compound	symmetry	system	experiment	functional	result
K2SeBr6	Fm-3m, no. 225	-	a = 10.36 Å (K2PtCl6 type)	r²SCAN	a-axis lattice constant 10.49 angstrom; ρ 3.663 g/cm^3; mean nearest-neighbour distance 2.830 angstrom
CsRbMnF4	Pna21, no. 33	-	-	PBE+U	a-axis lattice constant 7.843 angstrom; cell length b 11.74 angstrom; unit-cell edge length c 6.347 angstrom
MnFe2Ni9	P4/mmm, no. 123	(001)-plane biaxial strain: +0.75%	-	GGA-PBEsol	a-axis lattice constant 3.522 angstrom; unit-cell edge length c 10.40 angstrom; ρ 8.940 g/cm^3; mean nearest-neighbour distance 2.459 angstrom; shortest Mn–neighbor distance in the first coordination shell 2.491 angstrom; maximum distance from Mn to its first-shell neighbors 2.496 angstrom
PbCuO2	P4/nmm	-1.6% biaxial strain in the (001) plane	-	rev-vdW-DF2	a-axis lattice constant 3.800 angstrom; unit-cell edge length c 8.675 angstrom; ρ 8.026 g/cm^3; mean nearest-neighbour distance 2.033 angstrom; shortest Pb–neighbor distance in the first coordination shell 2.311 angstrom; maximum distance from Pb to its first-shell neighbors 2.311 angstrom
InAlO3	Imma, no. 74	-	-	GGA-PBE	a-axis lattice constant 5.309 angstrom; cell length b 7.600 angstrom; unit-cell edge length c 5.109 angstrom; ρ 6.116 g/cm^3; mean nearest-neighbour distance 1.959 angstrom; shortest O–neighbor distance in the first coordination shell 1.908 angstrom
wurtzite AlN	P63mc	+1% uniaxial strain along [0001]	unstrained AlN (2H, P63mc): a = 3.114, c = 4.986 Å; unstrained AlN (hexagonal, P63mc): density = 3.26 g/cm³ (theoretical)	GGA-PBEsol	a-axis lattice constant 3.109 angstrom; unit-cell edge length c 5.039 angstrom; ρ 3.228 g/cm^3; mean nearest-neighbour distance 1.895 angstrom; shortest N–neighbor distance in the first coordination shell 1.895 angstrom; maximum distance from N to its first-shell neighbors 1.912 angstrom
BiSbSe3	Cm	at 6 GPa	-	PBE+D3(BJ)	a-axis lattice constant 14.12 angstrom; cell length b 3.894 angstrom; unit-cell edge length c 8.600 angstrom; ρ 7.981 g/cm^3; mean nearest-neighbour distance 2.715 angstrom; shortest Se–neighbor distance in the first coordination shell 2.640 angstrom
ordered W0.5Mo0.5S0.5Se1.5	P3m1, no. 156	-	-	r²SCAN+D3(BJ)	a-axis lattice constant 3.267 angstrom; unit-cell edge length c 12.85 angstrom; ρ 7.669 g/cm^3; mean nearest-neighbour distance 2.488 angstrom